First-principles data

Within LDA, NiCu5 (space group Cmmm) is found to have a DOS near E_F (about ±0.2 eV) of 0.373 states/eV per atom.
Within rMS-RPBEl, ZnCoNb2 (space group P4/mmm) is found to have a DOS near E_F (about ±0.2 eV) of 0.802 states/eV per atom and a Fermi velocity averaged over the Fermi surface of 3.194 10⁵ m/s.
CoNi4Sc (space group F-43m) was studied in LDA, where its DOS near E_F (about ±0.2 eV) equals 1.738 states/eV per atom, its spin polarisation in the vicinity of the Fermi level equals -57.31 % and its largest atomic spin magnetic moment equals 1.673 Bohr magnetons.
Ba2IrCuGa4 (space group Amm2) was studied in PBEsol, where its DOS near E_F (about ±0.2 eV) equals 0.561 states/eV per atom.